Simulation summary

formula & symmetry & functional & remark & formation enthalpy [eV per atom] \\
\hline
Ti2CSi & Pmc2_1 & r²SCAN+D3(BJ) & - & -0.60 \\
Tl3TaS4 & I-43m & GGA-PBEsol & - & -0.64 \\
HfTi2Fe3Al6 & Imm2 & r2SCAN meta-GGA & - & -0.25 \\
Ca6Al2N & C2/m & MACE-MPA-0 (machine-learned potential) & - & -0.40 \\
ZrNbSi2As2 & P4mm & MS1 & - & -0.65 \\
GaB2P2Sb & P3m1 & SevenNet-l3i5 (machine-learned potential) & - & 0.04 \\
BaAu3Ga & I4mm & GGA-PBEsol & - & -0.54 \\
Al4N3P & Cm & DFT-LDA & - & -1.21 \\
Hg3ZnTe4 & I-42m & GAM & - & -0.12 \\
Ca2SrCl6 & P-62m & GGA-PBEsol & - & -2.45 \\
WIr & P4/mmm & r2SCAN meta-GGA & - & -0.29 \\
YZrCu2Al2 & P-6m2 & PET-MAD-S 1.6 (machine-learned potential) & - & -0.44 \\
AgSc2In & P4/mmm & r2SCAN meta-GGA & - & -0.42 \\
Pt8AgAu & P2/m & HSE06 hybrid DFT & - & -0.01 \\
Mg3CdZn4Se8 & P3m1 & GGA-PBEsol & - & -0.84 \\
W3Se4Te2 & P-3m1 & rVV10 & - & -0.06 \\
Ge3SbGaTe6 & R3m & r²SCAN+SOC & doubtful: it includes the strain energy of another functional's geometry & -0.08 \\
CaPtAl & P-62m & BLYP & doubtful: it includes the strain energy of another functional's geometry & -1.10 \\
InAl4Sb5 & Imm2 & r²SCAN+D3(BJ) & doubtful: it includes the strain energy of another functional's geometry & -0.21 \\
MgPd2Cu & P4/mmm & r2SCAN meta-GGA & - & -0.46 \\
CdHg3ZnS5 & R3m & r²SCAN+rVV10 & - & -0.50 \\
La3Se2SF3 & R32 & PET-MAD-S 1.6+D3(BJ) (machine-learned potential) & - & -3.41 \\
MgLu3O & Pm-3m & r2SCAN meta-GGA & - & -1.23 \\
CaCd2GeSi & I4mm & BLYP & - & -0.14 \\
In5GaP4As2 & P1 & r2SCAN meta-GGA & - & -0.39 \\
Cr2WRh9 & P-3m1 & PET-OMat-S (machine-learned potential) & - & -0.16 \\
PdAuZn & I4mm & r²SCAN-L & - & -0.33 \\
CdZn4Te5 & P3m1 & r2SCAN meta-GGA & - & -0.55 \\
Li2SrSnTe4 & I-42m & GGA-PBEsol & - & -0.84 \\
Ca3Ag2Si & P4/mmm & MACE-MPA-0 (machine-learned potential) & - & -0.33 \\
AuAg2Zn & P4/mmm & optB88-vdW & - & -0.09 \\
ScCuZnAl & F-43m & DFT-LDA & - & -0.43 \\